Calculations on Ge3N4 (#220) with MACE-MPA-0 (machine-learned potential) yield a heat of formation of -0.03 eV atom⁻¹. In the lab, Ge3N4 (phase not stated) shows a formation enthalpy of -15.7 kcal/mol (298 K).

Calculations on PbCdSeTe (Amm2) with SevenNet-l3i5 (machine-learned potential) yield a heat of formation of -0.40 eV atom⁻¹.

With PBE+U, we obtain for Eu2Os2PtGa10 (#127) a heat of formation of -0.39 eV atom⁻¹.

Calculations on CaO with PBEsol yield a heat of formation of -3.09 eV atom⁻¹. When CaO (Fm-3m) is measured, the formation enthalpy is -635.09 kJ/mol.